Computed values

La3Ag2Zn (P4/mmm); PET-OMAD-S (machine-learned potential) (remark: doubtful: it relaxed to a cell whose proportions differ from the given one's by over 8%); bulk modulus B 51 GPa
AgIBr2 (C2/m); DFT-PBEsol; bulk modulus B 23 GPa
cubic RaTe (Fm-3m); DFT-HSE06; bulk modulus B 28 GPa
Ba2AlGa3Se8 (Pm); DFT-PBEsol; bulk modulus B 30 GPa
Zr3TaSi2 (Fmm2); PET-MAD-S 1.6 (machine-learned potential); bulk modulus B 132 GPa
tetragonal InZn12 (I4/mmm); PET-OMat-S (machine-learned potential) (remark: doubtful: it relaxed to a cell whose proportions differ from the given one's by over 8%); bulk modulus B 60 GPa
orthorhombic NSc3Zn (Imma); DFT-PBEsol; bulk modulus B 112 GPa
orthorhombic Ca2Ni (Pnma); PET-OMat-S (machine-learned potential); bulk modulus B 25 GPa
hexagonal AgC3Ti4 (P63/mmc); DFT-PBEsol; bulk modulus B 175 GPa
Rh3Co7 (Amm2); SevenNet-l3i5 (machine-learned potential); bulk modulus B 186 GPa
orthorhombic BIn3P4 (Pmm2); DFT-r2SCAN; bulk modulus B 78 GPa
trigonal Cu2P2Sn (P-3m1); DFT-PBEsol; bulk modulus B 96 GPa
Sc2Pt3Sn (P-3m1); DFT-PBEsol; bulk modulus B 151 GPa
Ga7N3As4 (R3); PET-OMAD-S (machine-learned potential); bulk modulus B 98 GPa
La4Al3FeC4N4 (I-42m); MACE-MPA-0 (machine-learned potential); bulk modulus B 123 GPa
orthorhombic Bi2La3Te (Immm); DFT-PBEsol; bulk modulus B 56 GPa
Co8Pt3 (C2/m); DFT-PBEsol; bulk modulus B 246 GPa
monoclinic FeMnNi2 (C2); MEAM (force field); bulk modulus B 167 GPa
orthorhombic Al4La3 (Immm); PET-MAD-S 1.6 (machine-learned potential) (remark: doubtful: it relaxed to a cell whose proportions differ from the given one's by over 8%); bulk modulus B 45 GPa
trigonal AlS3Si (P-31m); Hartree-Fock; bulk modulus B 83 GPa
Cs2ScCoBr6 (P-3m1); DFT-PBEsol; bulk modulus B 17 GPa
tetragonal Ca2Ga3Ir4Zn (P-4m2); HISS; bulk modulus B 127 GPa
CaAg4P2 (Cmmm); MACE-MPA-0 (machine-learned potential); bulk modulus B 75 GPa
cubic F6GeSr (Fm-3m); DFT-PBEsol; bulk modulus B 54 GPa
trigonal As4Ga5In3N4 (P3m1); DFT-PBEsol; bulk modulus B 87 GPa
rhombohedral CoNi3 (R-3m); DFT-r2SCAN; bulk modulus B 220 GPa
rhombohedral AsSbSc2 (R-3m); PET-OMat-S (machine-learned potential); bulk modulus B 73 GPa
Lu2Ge2O7 (C2/m); DFT-r2SCAN; bulk modulus B 138 GPa
tetragonal AlBa2Ge4Mg3 (P-4m2); DFT-PBEsol; bulk modulus B 50 GPa
CuRu5Pt2Zn2 (C2); PET-OMAD-S (machine-learned potential); bulk modulus B 245 GPa
orthorhombic S4TaW (Pmma); HSE06+D3(BJ); bulk modulus B 74 GPa
ScHfZr5Ti (Amm2); MACE-MPA-0 (machine-learned potential); bulk modulus B 96 GPa